Calculated properties

RuRh4Al5 [P4/mmm, No. 123] | HSE03 | electronic density of states near the Fermi level (within about 0.4 eV) 0.181 states/eV per atom